Computed values

LaGaSe2 in No. 166, light: 405, lifetime: 1, gap: HSE06, bands: semilocal / a photovoltaic cell's simulation (drift-diffusion, with HSE06's gap and AMSET on r²SCAN's bands) / monochromatic cell efficiency η at 405 nm 26.5 % / open-circuit photovoltage under laser excitation at 405 nm 1.00 V / short-circuit current per unit incident power under 405 nm laser illumination 321 mA/W / fill factor under 405 nm laser illumination 83 %
Cu4TiS4 in No. 121 / a photovoltaic cell's simulation (drift-diffusion, with HSE06's gap and AMSET on r²SCAN's bands) / monochromatic cell efficiency η at 405 nm 55.0 % / fill factor under 405 nm laser illumination 89 % / short-circuit current per unit incident power under 405 nm laser illumination 327 mA/W / open-circuit photovoltage under laser excitation at 405 nm 1.88 V